Calculated properties

wurtzite GaN (P63mc, no. 186), V(Ga)–As(N), charge -3, atom: As with 3 Ga at 2.32 to 2.33 Å and 3 N at 2.88 to 2.92 Å, part of the defect by PBEsol ΔSCF on r2SCAN geometries (remark: such values missed their lab check) -> As 3d core-level binding energy shift relative to substitutional As on the Ga site in charge state +2 -6.29 eV
CuAu-I ordered InGaAs2 (P-4m2), Te on As's site next to a vacancy of As, In and Ga in alternate (001) planes (the real alloy is mostly random), charge 0, atom: As with 2 Ga at 2.43 to 2.47 Å and 2 In at 2.62 Å, 4.0 Å from the defect by HSE06 ΔSCF on r2SCAN geometries (remark: such values missed their lab check; one k-point can split like atoms by about 0.3 eV) -> change in arsenic 3d binding energy from its perfect-crystal value -0.31 eV
zincblende GaAs, S(As)–Ga(As), charge -1, atom: As with 4 Ga at 2.43 to 2.48 Å, 4.0 Å from the defect by PBEsol ΔSCF on r2SCAN geometries (remark: such values missed their lab check; one k-point can split like atoms by about 0.3 eV) -> change in arsenic 3d binding energy from its perfect-crystal value -0.35 eV